First-principles data

compound	system	functional	remark	total kinetic energy of the slab atoms after 0.8 fs [eV]	total kinetic energy of the slab atoms after 5 fs [eV]	total kinetic energy of the slab atoms after 9.2 fs [eV]	total kinetic energy of the slab atoms after 13.4 fs [eV]	total kinetic energy of the slab atoms after 17.6 fs [eV]	total kinetic energy of the slab atoms after 21.8 fs [eV]
α-cristobalite SiO₂(101) at 4.9 single silanols nm⁻² after addition of HF (2.5 nm⁻²)	one impact of a neutral 50 eV Ar atom, normal incidence, impact parameters 1.30 Å to O (1.1 Å deep) and 0.26 Å to Si (2.1 Å deep), slab at 0 K, depth measured from the topmost host atom, positive inward	r2SCAN molecular dynamics	one trajectory, not a mean	0.00	0.00	0.00	0.02	0.07	0.32